Calculated properties

Task: estimate the SCAN result for Fe2Si in P-62m.
Answer: density of states within about 0.2 eV of the Fermi energy 0.395 states/eV per atom, spin polarisation near the Fermi level -66.30 % and highest spin moment of any atom 2.536 μB

Task: estimate the r²SCAN+D3(BJ) result for ordered SbGaSe1.5Te1.5 in P2/m (shear strain of +5.4% between the [010] and [100] directions).
Answer: density of states within about 0.2 eV of the Fermi energy 0.327 states/eV per atom, energy relative to the unstrained structure 7.213 meV/atom and shear stress 1.546 GPa

Task: estimate the r²SCAN result for Mo2GaC MAX phase in P63/mmc (-0.8% uniaxial strain along [0001]).
Answer: density of states within about 0.2 eV of the Fermi energy 0.536 states/eV per atom, energy relative to the unstrained structure 0.256 meV/atom and stress along the uniaxial loading direction (positive for tension) -1.087 GPa

Task: estimate the r²SCAN result for Cu4MgP2 in R-3m (uniaxially strained by -1% along [11-20]).
Answer: density of states within about 0.2 eV of the Fermi energy 0.136 states/eV per atom, energy relative to the unstrained structure 0.252 meV/atom and stress along the uniaxial loading direction (positive for tension) -0.704 GPa

Q: What does PBEsol give for AuCaGaZn2 in I4mm?
A: The density of states within about 0.2 eV of the Fermi energy is 0.450 states/eV per atom.

Task: estimate the PBEsol+SOC result for Co2CuSn in Fm-3m.
Answer: density of states within about 0.2 eV of the Fermi energy 0.869 states/eV per atom and ⟨vF⟩ 2.442 10⁵ m/s

Task: estimate the r²SCAN result for Na2NbBr4I2 in I4/mmm.
Answer: density of states within about 0.2 eV of the Fermi energy 0.899 states/eV per atom

Q: What does MGGAC give for N2Zn3 in Fmmm (uniaxially strained by -2.4% along [001])?
A: The density of states within about 0.2 eV of the Fermi energy is 0.051 states/eV per atom.

Task: estimate the PBEsol result for CoNiSb4V2 in P-3m1 (ε_biax = +1.5% in the (0001) plane, all other strains zero).
Answer: density of states within about 0.2 eV of the Fermi energy 0.810 states/eV per atom, energy relative to the unstrained structure 6.290 meV/atom and mean biaxial stress (tension positive) 3.642 GPa

Task: estimate the PBEsol result for P2S2Se in Immm.
Answer: density of states within about 0.2 eV of the Fermi energy 0.269 states/eV per atom

Task: estimate the HSEsol result for ordered CuTe0.5S0.5 in Cmc21.
Answer: density of states within about 0.2 eV of the Fermi energy 0.099 states/eV per atom

Q: What does r²SCAN give for AuInNi2Sn4 in P-3m1 (biaxially strained by -1% in the (11-20) plane)?
A: The density of states within about 0.2 eV of the Fermi energy is 0.389 states/eV per atom, the energy relative to the unstrained structure is 1.952 meV/atom and the mean biaxial stress (tension positive) is -1.550 GPa.

Task: estimate the r²SCAN-L result for B2Co3 in P4/mbm (at 6 gigapascals).
Answer: density of states within about 0.2 eV of the Fermi energy 0.740 states/eV per atom, spin polarisation near the Fermi level -24.68 % and highest spin moment of any atom 0.488 μB

Q: What does r²SCAN+rVV10 give for HfSe4W in P2/m (biaxially strained by +1.5% in the (001) plane)?
A: The density of states within about 0.2 eV of the Fermi energy is 0.555 states/eV per atom, the energy relative to the unstrained structure is 4.674 meV/atom and the mean biaxial stress (tension positive) is 2.131 GPa.

Task: estimate the PBEsol result for AgSbSn2 in R-3m (ε_biax = -1.5% in the (0001) plane, all other strains zero).
Answer: density of states within about 0.2 eV of the Fermi energy 0.416 states/eV per atom, ⟨vF⟩ 9.729 10⁵ m/s, energy relative to the unstrained structure 4.897 meV/atom and mean biaxial stress (tension positive) -2.097 GPa

Q: What does r²SCAN give for Cr2Nb3 in I4/mmm?
A: The density of states within about 0.2 eV of the Fermi energy is 1.006 states/eV per atom.